First-principles data

crystal & system & method & remark & one-third of the trace of the ¹⁷O hyperfine tensor [MHz] & principal ¹⁷O HFCC (smallest in magnitude) [MHz] & intermediate-magnitude principal component of the oxygen-17 hyperfine interaction [MHz] & largest-magnitude principal value of the ¹⁷O hyperfine tensor [MHz] \\
\hline
amorphous In-Ga mixed oxide with a molar In-to-Ga ratio of 2:1 & O atom (neighbours Ga at 1.97 Å (which has 5 O), Ga at 1.99 Å (4 O), In at 2.20 Å (5 O), In at 2.48 Å (5 O), In at 2.55 Å (6 O); 2.31 Å from the defect) at an O vacancy with one H 2.7 Å away (charge 0; as H on metal; the missing O was bonded to 2 In and 2 Ga; the metals nearest to the vacant site are In at 1.9 Å, Ga at 2.1 Å, In at 2.2 Å, Ga at 2.5 Å and Ga at 3.6 Å) & LAK on r²SCAN geometries & not checked against measurements; a learned potential made the glass; this form is never the stable one in HSE06 & -58.0 & -42.1 & -42.3 & -89.7 \\
amorphous InGaZnO4 cooled from the melt at 3 K/ps & O atom (neighbours Zn at 1.91 Å (which has 3 O), Zn at 2.06 Å (4 O), In at 2.11 Å (6 O), In at 2.17 Å (6 O); 3.09 Å from the defect) at an O vacancy with one H 2.8 Å away (charge 0; as H on metal; the missing O was bonded to 1 Ga and 3 Zn; the metals nearest to the vacant site are Zn at 1.9 Å, In at 2.2 Å, Zn at 2.6 Å, Zn at 2.7 Å and Zn at 3.1 Å) & HSE06 on r²SCAN geometries & not checked against measurements; a learned potential made the glass; it may ionize in a larger cell; this form is never the stable one in HSE06 & -50.5 & -43.7 & -43.9 & -64.0 \\
amorphous In-Ga oxide (In:Ga = 1:2) & O atom (neighbours Ga at 2.01 Å (which has 5 O), Ga at 2.07 Å (4 O), Ga at 2.11 Å (3 O), In at 2.17 Å (6 O); 2.64 Å from the defect) at an O vacancy holding one H (charge 0; as H on metal; the missing O was bonded to 3 Ga; nearest metals Ga at 1.6 Å, Ga at 1.9 Å, Ga at 2.3 Å, In at 3.3 Å and In at 3.7 Å) & HSE06 on r²SCAN geometries & not checked against measurements; a learned potential made the glass; it may ionize in a larger cell; this form is never the stable one in HSE06 & -143 & -124 & -125 & -181 \\
amorphous oxide with a metal composition of In:Ga:Zn = 1:1:4 & O atom (neighbours Ga at 1.83 Å (which has 4 O), Zn at 1.99 Å (4 O), In at 2.08 Å (3 O); 3.24 Å from the defect) at an O vacancy holding one H (charge 0; as H on metal; the missing O was bonded to 1 Ga and 2 Zn; nearest metals Ga at 1.9 Å, Zn at 2.0 Å, Zn at 2.3 Å, In at 2.8 Å and Zn at 3.5 Å) & HSE06 on r²SCAN geometries & not checked against measurements; a learned potential made the glass; it may ionize in a larger cell; this form is never the stable one in HSE06 & -74.0 & -61.2 & -61.4 & -99.3 \\
amorphous Ga-Zn mixed oxide with a molar Ga-to-Zn ratio of 2:1 & O atom (neighbours Ga at 1.84 Å (which has 4 O), Ga at 1.87 Å (4 O), Zn at 1.99 Å (3 O); 3.4 Å from the defect) at an O vacancy (charge +1; the missing O was bonded to 2 Ga and 2 Zn; nearest metals Zn at 1.8 Å, Zn at 1.8 Å, Ga at 2.1 Å, Ga at 2.4 Å and Ga at 3.5 Å) & HSE06 on r²SCAN geometries & not checked against measurements; a learned potential made the glass; this form is never the stable one in HSE06 & -47.4 & -40.1 & -40.4 & -61.7 \\
amorphous In-Ga-Zn oxide (In:Ga:Zn = 1:3:6) & O atom (neighbours Zn at 1.85 Å (which has 3 O), Zn at 1.98 Å (5 O), In at 2.17 Å (4 O); 2.78 Å from the defect) at an O vacancy holding one H (charge 0; as H on metal; the missing O was bonded to 1 In, 1 Ga and 2 Zn; nearest metals Ga at 1.9 Å, Zn at 2.0 Å, Zn at 2.3 Å, In at 2.8 Å and Ga at 3.6 Å) & HSE06 on r²SCAN geometries & not checked against measurements; a learned potential made the glass; it may ionize in a larger cell; this form is never the stable one in HSE06 & -74.9 & -63.9 & -64.2 & -96.4 \\
amorphous oxide with a metal composition of In:Ga:Zn = 1:4:1 & O atom (neighbours Ga at 1.86 Å (which has 4 O), Zn at 1.90 Å (4 O), Ga at 1.98 Å (4 O); 2.57 Å from the defect) at an O vacancy (charge +1; the missing O was bonded to 2 Ga and 1 Zn; nearest metals Ga at 1.7 Å, Ga at 2.5 Å, Zn at 2.6 Å, Ga at 2.9 Å and Ga at 3.5 Å) & DFT-r2SCAN & not checked against measurements; a learned potential made the glass; it may ionize in a larger cell; this form is never the stable one in HSE06 & -120 & -113 & -113 & -134 \\
amorphous In-Zn mixed oxide with a molar In-to-Zn ratio of 1:1 & O atom (neighbours Zn at 2.00 Å (which has 4 O), In at 2.12 Å (6 O), In at 2.13 Å (3 O), In at 2.25 Å (6 O); 3.93 Å from the defect) at an O vacancy holding one H (charge 0; as H on metal; the missing O was bonded to 2 In and 1 Zn; nearest metals Zn at 1.9 Å, In at 2.1 Å, In at 2.9 Å, In at 3.2 Å and In at 3.4 Å) & HSE06 on r²SCAN geometries & not checked against measurements; a learned potential made the glass; it may ionize in a larger cell; this form is never the stable one in HSE06 & -52.5 & -43.3 & -43.6 & -70.4 \\
amorphous oxide with a metal composition of In:Ga:Zn = 5:1:6 & O atom (neighbours Zn at 1.83 Å (which has 3 O), Zn at 1.89 Å (4 O), Zn at 2.00 Å (4 O); 2.74 Å from the defect) at an O vacancy (charge +1; the missing O was bonded to 2 In and 2 Zn; nearest metals Zn at 2.1 Å, In at 2.1 Å, Zn at 2.2 Å, In at 2.3 Å and Ga at 3.7 Å) & HSE06 on r²SCAN geometries & not checked against measurements; a learned potential made the glass; the structure isn't a minimum in HSE06; it may ionize in a larger cell; this form is never the stable one in HSE06 & -50.3 & -44.1 & -44.7 & -62.1 \\
amorphous In-Zn oxide (In:Zn = 1:5) & O atom (neighbours Zn at 1.96 Å (which has 4 O), In at 2.09 Å (5 O), Zn at 2.12 Å (5 O), In at 2.19 Å (4 O); 3.59 Å from the defect) at an O vacancy holding one H (charge 0; as H on metal; the missing O was bonded to 3 In; nearest metals In at 2.1 Å, In at 2.2 Å, In at 2.8 Å, In at 3.5 Å and Zn at 3.6 Å) & HSE06 on r²SCAN geometries & not checked against measurements; a learned potential made the glass; it may ionize in a larger cell; this form is never the stable one in HSE06 & -55.3 & -44.8 & -45.1 & -76.0 \\
amorphous Ga-Zn oxide (Ga:Zn = 5:1) & O atom (neighbours Ga at 1.82 Å (which has 3 O), Ga at 1.91 Å (5 O), Zn at 1.97 Å (5 O); 2.67 Å from the defect) at an O vacancy with one H 2.5 Å away (charge 0; as H on metal; the missing O was bonded to 2 Ga and 1 Zn; the metals nearest to the vacant site are Ga at 1.7 Å, Ga at 1.8 Å, Zn at 2.4 Å, Ga at 2.9 Å and Ga at 3.1 Å) & LAK on r²SCAN geometries & not checked against measurements; a learned potential made the glass; this form is never the stable one in HSE06 & -30.2 & -18.0 & -18.4 & -54.2 \\
amorphous Ga-Zn mixed oxide with a molar Ga-to-Zn ratio of 1:5 & O atom (neighbours Ga at 1.82 Å (which has 3 O), Ga at 1.86 Å (4 O), Zn at 1.96 Å (4 O); 3.21 Å from the defect) at an O vacancy holding one H (charge 0; as H on metal; the missing O was bonded to 1 Ga and 2 Zn; nearest metals Zn at 1.8 Å, Zn at 2.1 Å, Zn at 2.7 Å, Ga at 2.7 Å and Zn at 2.8 Å) & DFT-r2SCAN & not checked against measurements; a learned potential made the glass; this form is never the stable one in HSE06 & -54.6 & -39.2 & -39.6 & -85.0 \\